Task: estimate the harmonic transition-state theory on RPBE//rev-vdW-DF2 result for the reaction Ir(MeCp)* → Ir* + (MeCp)* on Ir(100).
Answer: log10(kf/s⁻¹) at 200 °C -9.2, log10(kf/s⁻¹) at 300 °C -5.5, log10(kf/s⁻¹) at 400 °C -2.9 and log10 of the site-normalized backward rate constant in s⁻¹ at unit coverages, 300 °C 0.0

Q: What does ωB97M-V/SMD//B3LYP-D4 give for HF2⁻-induced splitting of SiF3-OSiH3 (SiO2 model cluster) at its Si–O bond under aqueous conditions (+1 explicit H2O, [etchant] = 1 M, associative route) (remark: this method missed its lab check; the change with temperature is unreliable; with so few waters the barrier may be far off)?
A: The largest free energy barrier at 80 °C measured from the reactants or any preceding minimum is 36.4 kJ mol⁻¹ and the lg(k/s⁻¹) per bond from Eyring theory at 80 °C and c(etchant) = 1 mol/L is 7.5.

Task: estimate the DFT-HSE06 result for N replacing O near the interface of an amorphous HfO2 layer on amorphous InGa3Zn2O8 (a-HfO2 side, 1.9 Å from interface 1, local coordination 3 Hf + 1 Zn) (remark: one site in one model; one charge is only metastable; includes a wider rearrangement of the stack; not converged with the cell's size; this method missed its lab check; includes rebonding).
Answer: mass-weighted displacement ΔQ between charge states +3 and +2 47.7 amu^½ Å

Task: estimate the rev-vdW-DF2 result for the band of the antisymmetric C-H stretch of CH3 bonded to Si (6 modes per cell) at the reacting site before the step O-SiMe3* + AlMe3 → O-AlMe2* + SiMe4 (earlier: SiMe3(NMe2) binds at O-H and loses NMe2 as HNMe2) on OH-terminated α-Al2O3(0001) with 15.3 bridging OH nm⁻² (supercell cross-section 1.4 nm²).
Answer: mean length of the bonds involved in the stretch 1.104 angstrom

Task: estimate the harmonic transition-state theory on optB88-vdW//rev-vdW-DF2 result for the reaction Si2Cl6* → 2 SiCl3* on Co/Si-terminated CoSi(100) precovered with 20.5 Co per nm² (cell cross-section 1.17 nm^2) (remark: the same calculation in rev-vdW-DF2 missed its lab check on clean surfaces' barriers; it may split as it lands; the path may rise further; only an estimate, as no saddle converged; may be too fast, as any rise to the separated fragments isn't counted; further bonds break past the saddle).
Answer: log10(kf/s⁻¹) at 200 °C 12.0, log10(kf/s⁻¹) at 300 °C 12.1 and log10(kf/s⁻¹) at 400 °C 12.1

Q: What does harmonic transition-state theory on RPBE//rev-vdW-DF2 give for Cl loss from SiClI* to give SiI* and Cl* on the Si-terminated (210) facet of HfSi (axis convention b < c < a)?
A: The log10(kf/s⁻¹) at 200 °C is 11.5, the log10(kf/s⁻¹) at 300 °C is 11.7, the log10(kf/s⁻¹) at 400 °C is 11.9 and the log10 of the site-normalized backward rate constant in s⁻¹ at unit coverages, 300 °C is 8.3.

Q: What does DFT-r2SCAN give for an O atom (neighbours In at 2.02 Å (which has 5 O), In at 2.08 Å (5 O), In at 2.17 Å (6 O), In at 2.58 Å (6 O)) in amorphous oxide with a metal composition of In:Ga:Zn = 5:1:6 (no defects, quench #6) (remark: not checked against measurements; a learned potential made the glass)?
A: The O 1s binding energy shift in the initial-state approximation, relative to the O mean in the pristine film is -0.13 eV.

Q: What does DFT-r2SCAN give for Os on Si's site in TiSi2 [Fddd] (remark: not checked against measurements)?
A: The defect formation energy of dissolved Os, chemical potentials fixed by bulk Os and bulk Si is 1.50 eV.